Crystal	Symmetry	Theory	Result
Hf2Pd3Si4	P-3m1	PBEsol	reflectivity at 589 nm 52.29 %; real refractive index (589 nm) 3.797; extinction coefficient k at 589 nm 2.970; real refractive index (193 nm) 1.881; extinction coefficient k at 193 nm 2.198
triclinic InSbTe4	P-1, #2	SevenNet-l3i5 (machine-learned potential)	shear modulus (VRH average) 7.74 GPa; E_VRH 21.20 GPa; polycrystalline Poisson's ratio ν (Hill average) 0.369; isotropic aggregate VP 2.422 km/s; polycrystalline transverse sound velocity 1.103 km/s; θD^el 116.0 K